{"formula": "bare W(110)", "case": "reaction Si2Cl6 → Si2Cl6* (between the inhibitors) at a full inhibitor layer of (dimethylamino)trimethylsilane (bound by SiMe3(NMe2) → SiC5H14N* + ½ H2; 2.0 per nm²), 1.48 nm² cell", "xc": "r²SCAN+rVV10", "remark": "not checked against measurements; the inhibitors move aside, over an unknown barrier; the top may be a constrained point on the way into the layer", "energy of the transition state with respect to the separated reactants [eV]": 0.74, "reaction barrier from the adsorbed state [eV]": 1.22}
{"formula": "bare Ru(0001)", "case": "reaction HfCpCl3 → Hf(C5H5)Cl2* + Cl* (HfCpCl3 = trichloro(cyclopentadienyl)hafnium), 1.01 nm² cell", "xc": "rev-vdW-DF2//r²SCAN+rVV10", "remark": "r2SCAN+rVV10 missed its lab check on barriers", "energy of the transition state with respect to the separated reactants [eV]": -2.39}